{"compound": "PaFe2Ga", "space_group": "Fm-3m", "method": "r2SCAN", "max. atomic moment [μB]": 2.55, "magnetization [T]": 0.73, "Fermi-level spin polarization magnitude [%]": 25, "FM stabilisation energy against the most favourable competing order [meV per magnetic atom]": 41.7}
{"compound": "NdIrIn", "space_group": "P-62m", "system": "(11-21) facet", "method": "RPBE", "E_ad of C using RPBE [eV]": 2.47}
{"compound": "ZrTa2S7", "space_group": "P21/m", "system": "(001) facet", "method": "r²SCAN+rVV10", "surface formation energy [J/m²]": 0.16}
{"compound": "In3TaO7", "space_group": "C2221", "method": "r2SCAN", "ΔE_f [eV/atom]": -2.16}
{"compound": "Mg8MoSn7Sb15I", "space_group": "P1", "system": "element: Sn", "method": "r²SCAN+rVV10, calibrated", "¹¹⁹Sn isomer shift [mm/s]": 2.02}
{"compound": "Y2BeB2O7", "space_group": "P-421m", "system": "(201) facet", "method": "r2SCAN", "surface formation energy [J/m²]": 1.23}
{"compound": "Ni6GeSi", "space_group": "P4/mmm", "system": "(112) surface", "method": "r2SCAN", "ΔE_ads of undissociated CO2 at the r²SCAN level [eV]": -0.15}
{"compound": "LiCuZnAl2Se2S3", "space_group": "C2221", "method": "r2SCAN", "density ρ [g/cm^3]": 3.62, "decomposition energy ΔE_d (compound minus competing phases) [meV/atom]": 59, "atomization energy per atom [eV/atom]": 3.85}